Computed values

* TbNiSi3 [Cmmm], (131) surface: PET-MAD, on structures that it relaxed and DFT didn't (remark: on (131), nearest to Si and Tb) activation energy for dissociative chemisorption of CO(g) (ML potential energies and geometries) 0.74 eV, MLIP activation barrier Ea for dissociation of adsorbed CO at MLIP-optimized geometries 2.71 eV, transition-state energy for CO dissociation (MLIP energies and geometries) 0.74 eV
* tetragonal Ag6 Po4 Tl1 [#139]: DFT (r2SCAN) net magnetization 0.00 μB/atom